Calculations on ZnP2Cl in #14 with hybrid DFT (HSE06) yield a calculated direct band gap of 2.76 eV.